Computed values

HSE06 predicts that wurtzite GaN with 25% Zn and 25% Ge on the cation sublattice (stress-free, one quasi-random Ga24Zn12Ge12N48 cell) (remark: not checked against measurements) has a k_t² of 1.2 %.

RPBE//r²SCAN+rVV10 predicts that the etch step (*NH)2(*O)SiF + HF(g) + NH3(g) → (*NH)2SiF2 + *OH + NH3(g) (HF breaking the Si-O back bond, with NH3 as the proton's relay; NH in place of two of the site's O neighbours) on hydroxylated (101) face of α-cristobalite (SiO2) bearing 4.9 Q³ silanols per nm² (1.63 nm² cell) (remark: not checked against measurements) has a ΣE(isolated products) − ΣE(isolated reactants) of 0.21 eV and a ΔEr for the most favorable site identified (isolated reactants → isolated products) of 0.09 eV.

DD-PBE0 on r²SCAN geometries predicts that an interstitial Mn solute atom in organically modified silicate glass (SiCOH) with two methyl groups to every three Si (Fermi level at mid-gap) (remark: not checked against measurements; the glass is a bond-switching model; a higher charge may be more stable; no lower charge was tried) has an energetically favored charge state of 2 e.

HSE06 predicts that a zirconium–vacancy defect pair (Zr_Al–V_N) in wurtzite AlN (space group P63mc) (charge +1, spin 1/2, about Cs symmetry, nucleus: Zr with 4 N at 2.04 to 2.79 Å, part of the defect and with the most spin) (remark: hardly checked against measurements for such a metal; much of the isotropic part may be the PAW potential's error; the isotropic part is numerically unsure by about 3 MHz; the orbital term is left out, and may be large; the isotropic part lacks core polarization) has an isotropic ⁹¹Zr HFCC of 27.6 MHz.

r²SCAN on HSE06 geometries gives a zirconium–hydrogen defect pair (Zr_Hf–H_i) in monoclinic HfO2 (charge 0, spin 1/2, about C1 symmetry, nucleus: Hf with 7 O at 2.06 to 2.25 Å, 3.23 Å from the atom with the most spin) (remark: this charge is never the stable one) a local spin population from Voronoi analysis of 0.094 electrons.

HSE06 on r²SCAN geometries gives an H atom (neighbours Zn at 1.64 Å (which has 3 O), Zn at 1.78 Å (5 O); nearest O at 2.54 and 2.69 Å) at interstitial H (charge -1; as H on metal; nearest metals Zn at 1.6 Å, Zn at 1.8 Å, Zn at 2.7 Å, Zn at 3.0 Å and Ga at 3.1 Å) in amorphous 1:1:4 indium-gallium-zinc oxide (remark: such values missed their lab check, which had only other elements; a learned potential made the glass; usually not the lowest form at this charge) a ²H quadrupole coupling constant C_Q of 0.052 MHz and an asymmetry ηQ of the quadrupole coupling tensor of 0.64.

ωB97M-V/SMD//B3LYP-D4 with 12 explicit outer waters gives the reaction [Ca(C2H3O2)(H2O)6]⁺ ⇌ [Ca(C2H3O2)(OH)(H2O)4] + H2O + H⁺ in aqueous solution (ligand, in any protonation state: acetate) (remark: this method missed its lab check; the method's mean absolute error on like measurements is 1.6 log units) an acid ionization constant (pK_a) at 25 °C of 13.4 and a standard free energy of reaction (ΔG°_r, 25 °C) of 76.4 kJ mol⁻¹.

HSE06 on r²SCAN geometries gives an H atom (neighbours Ga at 1.54 Å (which has 3 O); nearest O at 2.66 and 2.69 Å; H at 2.20 Å) at an O vacancy holding two H (charge 0; as two H on metals; the missing O was bonded to 2 Ga and 1 Zn; nearest metals Ga at 1.8 Å, Ga at 2.1 Å, Zn at 2.1 Å, Ga at 3.5 Å and Zn at 3.7 Å) in gallium zinc oxide (amorphous, 1 Ga per 1 Zn) (remark: such values missed their lab check, which had only other elements; a learned potential made the glass) a ²H quadrupole coupling constant C_Q of 0.079 MHz and an asymmetry ηQ of the quadrupole coupling tensor of 0.06.

r2SCAN predicts that Ge on Ga's site next to interstitial F in wurtzite GaN (space group P63mc) (charge 0, Cs symmetry, local vibrational mode: the highest of 8 found about its light atoms, mostly of atoms other than the defect's F) (remark: further local modes may be missing) has a normalized kinetic energy distribution (KED) weight in the mode for a neighboring N atom 2.28 Å away from the defect's F of 0.43, a normalized kinetic energy distribution (KED) weight in the mode for a neighboring N atom 2.30 Å away from the defect's F of 0.26, a normalized kinetic energy distribution (KED) weight in the mode for a neighboring N atom 2.31 Å away from the defect's F of 0.19 and a mode kinetic energy fraction on the defect F of 0.05.

r²SCAN+rVV10 predicts that the etch step HCl(g) → Cl (on 2 Zr) + H (on 1 O), with the surface's O-Zr formed (HCl splitting its H-Cl bond, starting over Zr and O) on clean (001) face of ZrO2 in the monoclinic phase (1.07 nm² cell) (remark: not checked against measurements; other bonds change too; the surface is metastable, as it has a lower form) has an energy change for the same dissociation from isolated reactants to the lowest-energy product found, in any bonding arrangement of -2.74 eV.

rev-vdW-DF2 gives MoCp2Cl2 adsorbed on Mo(110) precovered with 5.7 CH3 per nm² (1.75 nm² cell) (remark: an adsorbed state may be short-lived) a net Bader charge of the adsorbate of -1.54 e, an adsorbate-induced work function change of 0.29 eV and an upper end of the adsorbate's harmonic vibrational spectrum of 3158 cm⁻¹.

rev-vdW-DF2 predicts that TaF5/TaSi2(10-12) (Si termination, CH3 precoverage 6.5 nm⁻²) (1.53 nm² cell) (remark: the surface itself rearranges) has a longest Ta–F bond in the adsorbed species of 1.90 Å.

HSE06-D3(BJ)//r²SCAN+rVV10 with a ωB97M-V cluster correction gives the etch step (*Si)2SiBr2 + H2O(g) → (*Si)SiBr2(OH) + *SiH (H2O breaking the Si-Si back bond; once the site has reacted with 1 Br2) on (2×1) Si(100) with one bromine atom chemisorbed on each atom of the surface dimers (1.18 nm² cell) (remark: not checked against measurements; includes the strain of a crowded layer; one ligand starts as a bridge to another atom; other bonds change too) a reaction energy from separated reactants to product of -1.62 eV.

r2SCAN predicts that a freestanding (100) thin film (t = 0.73 nm) of PtAl (space group P213) (6 atomic layers, both faces Al/Pt-terminated and cut 0.92 Å above the next Al/Pt layer, with 4.2 Cl atoms/nm² adsorbed in an ordered layer on the top face, 300 K, current along the more conductive in-plane <100> axis) (remark: not checked against measurements) has a ballistic conductance per unit width at E − EF = -0.2 eV of 3.49 G₀/nm, a ballistic conductance per unit width at E − EF = -0.1 eV of 3.55 G₀/nm, a ballistic conductance per unit width at E − EF = +0.1 eV of 3.91 G₀/nm and a ballistic conductance per unit width at E − EF = +0.2 eV of 4.30 G₀/nm.

r2SCAN gives Hf on Al's site next to Si on Al's site in θ-Al2O3 (space group C2/m) (in its lowest form at each charge) (remark: not checked against measurements) a (0/1-) CTL above the VBM of 5.18 eV, a pressure coefficient of ε(0/-1) − EV of 5 meV/GPa and a pressure coefficient of the (0/-1) transition level relative to the conduction band, as depth below the CBM of 40 meV/GPa.

HSE06 gives interstitial hydrogen near the interface between Si2N2O and Si(001) (0.5 Å into the Si from interface 1, bonded to 1 Si at charge +1, bonded to 1 Si at charge -1) (remark: one site in one model; includes a wider rearrangement of the stack; not converged with the cell's size; this method missed its lab check; includes rebonding) a total mass-weighted displacement, +1/-1 of 12.0 amu^½ Å.

PW6B95-D3(BJ)//ωB97X-D3(BJ) predicts that the product complex of the gas-phase protolysis NiCp2 + PH3 → Ni(PH2)Cp + CpH (triplet) (remark: not checked against measurements) has an enthalpy relative to the separated reactants at 298 K of 84.7 kJ mol⁻¹.

transition-state theory on HSE06-D3(BJ)//r²SCAN+rVV10 gives the reaction Si(SiH3)4(g) → Si(SiH3)3* + SiH3* (dissociative adsorption) at the two atoms of one dimer (bare Ge and bare Ge) on Ge(001)-(2×1):H surface, apart from the reacting sites (2.56 nm² cell) (remark: r2SCAN+rVV10 missed its lab check on barriers; a lower path may exist) a log10 of the rate constant in s⁻¹ from the adsorbed state at 300 °C of 5.1, a log10 of the rate constant in s⁻¹ from the adsorbed state at 400 °C of 6.2 and a log10 of the rate constant in s⁻¹ from the adsorbed state at 500 °C of 6.9.

optB88-vdW//rev-vdW-DF2 predicts that the bond scission of adsorbed CH2CHCCCHCHC that gives CHCHCCCHCHC* and H* on iridium (100) (remark: not checked against measurements) has an energy change of the surface reaction, each species adsorbed on its own of -0.22 eV.

HISS predicts that a vacant O site near the interface of (001)-oriented monoclinic ZrO2 on amorphous SiO2 (0.5 Å into the monoclinic ZrO2 from interface 2, at a site bonded to 1 Si + 2 Zr) (remark: one site in one model; a nearby site is lower; a lower state of another sort isn't counted; the same calculation in HSE06 missed its lab check) has an effective electron correlation energy, U_eff, of the defect in charge state +1 of -1.27 eV.

optB88-vdW on rev-vdW-DF2 geometries predicts that an ordered monolayer of the phosphonic acid C11H26NO3P (R-PO(OH)2 → RPO3H* + ½ H2, R = 11-aminoundecyl) on bare (111)-oriented gold surface (remark: not checked against measurements; without the herringbone reconstruction; a small difference, which magnifies errors) has a differential reaction energy per molecule from 3.43 to 3.92 molecules/nm² (negative = favorable) of -1.9 eV and a differential reaction energy per molecule from 3.92 to 4.58 molecules/nm² (negative = favorable) of -2.4 eV.

HSE06 on r²SCAN geometries gives the recoil ejection of O from the surface of rearranged form of fluorinated β-Ga2O3(010), with terminal F and bridging F (kick along the outward normal to the O atom, which has 3 O-Ga bonds to the surface and lies 1.75 Å below the highest atom, 1.37 nm² cell at 0 K) (remark: not checked against measurements) an unrelaxed binding energy of O (cost of removal as a neutral atom, all atoms fixed) of 7.76 eV.

HSE06 on r²SCAN geometries predicts that an O atom (bonded to 1 Ga and 2 Zn; 2.86 Å from the defect) at an O vacancy holding two H (charge 0; as two H on metals; the missing O was bonded to 1 Ga and 3 Zn; nearest metals Zn at 1.9 Å, Zn at 2.0 Å, Zn at 2.5 Å, Ga at 3.2 Å and Zn at 3.3 Å) in amorphous 2:1:3 indium-gallium-zinc oxide (remark: such values missed their lab check; a learned potential made the glass) has a ¹⁷O C_Q of 5.09 MHz.

B3LYP-D4/C-PCM with no outer waters predicts that Ir(SO4)(H2O)5⁺ (aq) (octahedral, singlet, ligand bound by 1 sulfuryl O; ligand, in any protonation state: sulfate) has an Ir–O(sulphuryl) bond length of 2.038 Å, a r_min(Ir–O_water) of 2.059 Å and a length of the longest iridium–water bond of 2.089 Å.